Calculated properties

Task: estimate the DFT-r2SCAN result for Ti on the Al site at the coincidence interface between IrAl(110) and O-terminated α-quartz SiO₂(0001) (on the most strongly compressed Al site, 1.27 nm²/solute, 10:6 matched surface cells, rotated 0°, SiO₂ strained by 1.4%/-0.6%) (remark: not checked against measurements; an idealized interface, with no sites tried inside the SiO2; the partner has distorted; the host has moments that may be an artifact).
Answer: impurity segregation energy with respect to a substitutional lattice site in bulk IrAl (negative if bound) -1.14 eV

Q: What does DFT-r2SCAN give for Sn_Al at the Σ5 (310)[001] STGB of CsCl-type IrAl (solute at the Al site with the most free volume, 1 atom per 0.85 nm²) (remark: not checked against measurements)?
A: The impurity segregation energy with respect to a substitutional lattice site in bulk IrAl (negative if bound) is -2.02 eV.